First-principles data

We ran r2SCAN on MgTi(BO<sub>3</sub>)<sub>2</sub> (No. 148) and found that its bulk modulus is 158 GPa.
We ran r2SCAN on Nb2B (Cmcm) and found that its bulk modulus is 221 GPa.
We ran r2SCAN+rVV10 on BaSi<sub>2</sub>PN<sub>5</sub> (No. 19) and found that its bulk modulus is 185 GPa.
We ran r2SCAN on La3AgIn2Te8 (I-42d) and found that its bulk modulus is 37 GPa.
When RbBaSb (No. 62) is calculated with r2SCAN, the bulk modulus is 18 GPa.
When CuAu-ordered InGaP<sub>2</sub> is calculated with r2SCAN+rVV10, the bulk modulus is 79 GPa.
When MgTiRuSi (No. 216) is calculated with r2SCAN, the bulk modulus is 169 GPa.
We ran r2SCAN+rVV10 on Li<sub>2</sub>Sr<sub>4</sub>Ca<sub>7</sub>Si<sub>4</sub>S<sub>14</sub> (No. 164) and found that its bulk modulus is 59 GPa.
We ran r2SCAN on Ba<sub>2</sub>Ta<sub>5</sub>Nb<sub>10</sub>O<sub>32</sub> (No. 146) and found that its bulk modulus is 139 GPa.
We ran r2SCAN+rVV10 on Mg<sub>3</sub>Ga<sub>2</sub>Sb<sub>2</sub>TeSe<sub>2</sub> (No. 44) and found that its bulk modulus is 48 GPa.
We ran r2SCAN+rVV10 on alpha-Y<sub>2</sub>TiO<sub>5</sub> and found that its bulk modulus is 151 GPa.
When CdSi<sub>7</sub>P<sub>2</sub> (No. 119) is calculated with r2SCAN, the bulk modulus is 90 GPa.
When KBaBiCdO<sub>6</sub> (No. 216) is calculated with r2SCAN+rVV10, the bulk modulus is 72 GPa.
When LiBa<sub>2</sub>Mg<sub>2</sub>Ga<sub>5</sub>N<sub>8</sub> (No. 10) is calculated with r2SCAN, the bulk modulus is 119 GPa.
When Mo2N (I41/amd) is calculated with r2SCAN, the bulk modulus is 320 GPa. Experiment gives Mo2N (phase not stated) a bulk modulus of 301 GPa.
We ran PBEsol on LiPtGa (P-3m1) and found that its bulk modulus is 110 GPa.
We ran r2SCAN on Ca<sub>3</sub>H<sub>3</sub>Cl (No. 129) and found that its bulk modulus is 35 GPa.
When Pt<sub>16</sub>Sn<sub>16</sub>S<sub>15</sub> (No. 146) is calculated with r2SCAN, the bulk modulus is 116 GPa.
We ran r2SCAN on cubic HfO<sub>2</sub> and found that its bulk modulus is 271 GPa. Experimentally, HfO2 (PbCl2 type, Pnma) has a bulk modulus of 340 GPa.
We ran r2SCAN on Cs<sub>2</sub>MgSnCl<sub>6</sub> (No. 225) and found that its bulk modulus is 31 GPa.
When RbGaSb<sub>4</sub> (No. 62) is calculated with r2SCAN+rVV10, the bulk modulus is 26 GPa.
When Bi<sub>4</sub>PdTe<sub>3</sub> (No. 160) is calculated with r2SCAN+rVV10, the bulk modulus is 46 GPa.
When WBO<sub>4</sub> (No. 88) is calculated with r2SCAN+U, the bulk modulus is 358 GPa.
We ran r2SCAN+rVV10 on IrSiSe<sub>3</sub> (No. 162) and found that its bulk modulus is 42 GPa.